Simulation summary

Al (Fm-3m), cleavage on the (100) plane, cut between atomic planes 1.99 Å apart by r²SCAN -> traction at a rigid opening displacement of 0.15 Å 7.94 GPa, traction at a rigid opening displacement of 0.3 Å 12.9 GPa, traction at a rigid opening displacement of 0.45 Å 15.4 GPa, traction at a rigid opening displacement of 0.6 Å 16.0 GPa, traction at a rigid opening displacement of 0.8 Å 14.3 GPa, traction at a rigid opening displacement of 1.05 Å 11.1 GPa
Cu (#225), (111) cleavage through a layer of interstitial O, Γ_O = 4.52 nm⁻² (1 per 4 primitive 2D cells), cell charge q = 0, cleaved between atomic planes spaced by 2.06 Å by r²SCAN -> traction at a rigid opening displacement of 2.2 Å 2.39 GPa
Si₂Ti (#70), cleavage fracture on (011) planes, C54, lattice parameters b < a < c, interplanar spacing at the cut 2.08 Å, Ti and Si in the top layer of each surface by r²SCAN (remark: r2SCAN probably overstates the clean faces' magnetism) -> traction at a rigid opening displacement of 0.15 Å 17.4 GPa, traction at a rigid opening displacement of 0.3 Å 26.9 GPa, traction at a rigid opening displacement of 0.45 Å 31.0 GPa, traction at a rigid opening displacement of 0.54 Å 31.5 GPa, traction at a rigid opening displacement of 0.6 Å 31.3 GPa, traction at a rigid opening displacement of 0.8 Å 28.3 GPa
Au (Fm-3m), cleavage through a sheet of In on Au sites in the (111) plane, 3.39 In per nm² or 1 per 4 primitive cells of the plane, neutral cell, cut between atomic planes 2.38 Å apart by r²SCAN -> traction at a rigid opening displacement of 0.25 Å 9.05 GPa, traction at a rigid opening displacement of 0.45 Å 10.5 GPa, traction at a rigid opening displacement of 0.65 Å 9.91 GPa, traction at a rigid opening displacement of 0.9 Å 8.36 GPa, traction at a rigid opening displacement of 1.4 Å 5.23 GPa, traction at a rigid opening displacement of 2.2 Å 2.02 GPa